Calculations on Si substituting for Ag in chalcopyrite silver indium diselenide (space group I-42d) (1 out of 10) with hybrid DFT (HSE06) (remark: doubtful: it includes the strain energy of another functional's geometry) yield a substitution energy of 3.06 eV. Calculations on Be substituting for Ru in ruthenium diboride (space group Pmmn) (1 out of 8) with DFT (LDA) yield a density of states within about 0.4 eV of the Fermi level of 0.254 states/eV per atom. With DFT (r2SCAN), we obtain for the (11-20) surface of nickel(III) fluoride (space group R-3) (thickness t = 9.6 Å) an ionization energy of 8.84 eV. Calculations on the (110) surface of ZnIrMg (space group I4mm) (thickness t = 13.3 Å) with hybrid DFT (HSE06) (remark: doubtful: it includes the strain energy of another functional's geometry) yield a surface energy of 1.64 J/m2. Calculations on Lu3YLa2O9 (space group P3m1) with hybrid DFT (HSE06) yield a calculated widest gap near the Fermi level of 5.413 eV and a calculated gap between filled and empty levels of 5.413 eV. Calculations on a thin (101)-oriented layer of AlCu4Sc5 (parent-cubic {510} orientation, thickness of about 13 Å, with replacement of the outermost copper by palladium) with GAM yield a density of states within about 0.2 eV of the Fermi level of 0.931 states/eV per atom, a spin polarisation near the Fermi level of 4.16 % and a largest spin moment on one atom of 0.185 μB. Calculations on the (11-20) surface of WTaCN (space group P-6m2) (thickness t = 5.8 Å) with optB88-vdW yield a work function of 4.79 eV. With optB88-vdW, we obtain for the (010) surface of Y2IrGe (space group P21/m) (8.2 Å film) (remark: doubtful: it includes the strain energy of another functional's geometry) a surface energy of 1.41 J/m2. Calculations on Co2S25 (space group P1) (two dopants in close proximity) with rVV10 yield a net spin moment of the cell of 2 μB, a largest spin moment on one atom of 1.549 μB and an interaction energy of the pair (negative for attraction) of -1.053 eV. Calculations on a neutral Ga monovacancy (next to 4 P) in ordered GaP0.625Sb0.375 (space group R3) (32-atom simulation cell, with respect to the elemental phases) with SOGGA (remark: doubtful: it includes the strain energy of another functional's geometry) yield a defect formation energy of 2.37 eV. With DFT-PBEsol, we obtain for the (10-10) surface of ZnMgSSe (space group P6_3mc) (thickness t = 10.4 Å) an ionization energy of 5.74 eV. With DFT-PBEsol, we obtain for a (110) film of BaVS3 (about 11 Å thick, with O for the outermost S) a work function of 3.16 eV. Calculations on the (010) surface of NbVC (space group Pnma) (8.9 Å film) with vdW-DF3-opt2 (remark: doubtful: it includes the strain energy of another functional's geometry) yield a surface energy of 3.30 J/m2. With DFT-PBEsol, we obtain for Ti4Zr3HfAs4 (space group Amm2) a longitudinal speed of sound in a polycrystal of 5.754 km/s, a transverse speed of sound in a polycrystal of 3.170 km/s and an elastic Debye temperature of 408.3 K. Calculations on the (11-20) surface of AlAgCo2 (space group P3m1) (thickness t = 6.7 Å) with r2SCAN+rVV10 (remark: doubtful: it includes the strain energy of another functional's geometry) yield a surface energy of 1.63 J/m2. With DFT-PBEsol, we obtain for the (101) surface of ZnIr3Fe2 (space group P4/mmm) (thickness t = 7.8 Å) a mean distance to the nearest neighbour of 2.500 Å, a distance between the film's outermost nuclei of 6.584 Å and a shortest distance between two atoms of 2.406 Å. Calculations on the (001) surface of Sn4Ag2Au (space group C2/m) (thickness t = 16.6 Å) with DFT (r2SCAN) yield a surface energy of 0.62 J/m2. Calculations on neutral H at an interstitial site in calcium difluoride (space group P-62m) (27-atom cell, F-rich growth conditions) with WC (remark: doubtful: it includes the strain energy of another functional's geometry) yield a defect formation energy of 2.88 eV. Calculations on In3Se4 (space group R-3m) with BEEF-vdW yield a density of states within about 0.4 eV of the Fermi level of 0.206 states/eV per atom. Calculations on the (101) surface of NiPtTa4 (space group P4/mcc) (thickness t = 7.8 Å) with BEEF-vdW yield a work function of 4.53 eV. With hybrid DFT (HSE06), we obtain for BiMgBaF (space group P4/nmm) a volume of 27.0 Å³/atom. Calculations on the (110) surface of Fe3Ge (space group Fm-3m) (thickness t = 6.0 Å) with DFT-PBEsol yield a net moment of 1.60 μB/atom. Calculations on the (10-11) surface of Sn2SrGe2 (space group P-3m1) (thickness t = 10.6 Å) with DFT (r2SCAN) yield a mean distance to the nearest neighbour of 2.855 Å, a distance between the film's outermost nuclei of 9.717 Å and a shortest distance between two atoms of 2.729 Å. With DFT (r2SCAN), we obtain for the (100) surface of Rh2YB2C (space group I4/mmm) (thickness t = 5.6 Å) a work function of 4.23 eV.